Simulation summary

1. wurtzite ZnO (space group P63mc), In on Zn's site, charge +1, no free-carrier scattering, 1e20 defects/cm³, 300 K, relaxation-time approximation: PBEsol (partly with r²SCAN force constants) + T-matrix and Boltzmann transport (remark: the same calculation in r2SCAN missed its lab check on dopants that give free carriers; the defect's scattering is probably a little low) 50% accumulation frequency of the lattice thermal conductivity 1.9 THz, phonon MFP at 50% thermal conductivity accumulation 110 nm
2. a free-standing (111) film of 4 cation layers cut from polar orthorhombic (Pca21) Hf0.5Zr0.5O2, polar axis c, Hf and Zr in alternate planes, with 1 × (OH⁻ added on the positive face and H⁺ added on the negative face) per 45 Å² cell: r²SCAN+rVV10 (remark: not checked against measurements) surface stress component parallel to the 7.14 Å lattice vector (positive = tensile) 5.28 N/m, surface stress f⊥ (perpendicular to the 7.14 Å cell edge, positive for tension) 2.91 N/m, absolute in-plane shear surface stress parallel to the 7.14 Å cell edge 0.14 N/m